Simulation summary

Crystal, Symmetry, Method, "⟨dNN⟩ (Se site, 2-fold coordination) [Å]"
C₅H₁₀N₂Se₂, C2/c, HSE06+D3, 2.006
SiSe (silicon monoselenide), C2/m, rVV10, 2.345
C18H10Se2, P21/c, r²SCAN+D3(BJ), 1.887
C8H4N2Se2, P21/c, HSE06+D3, 1.873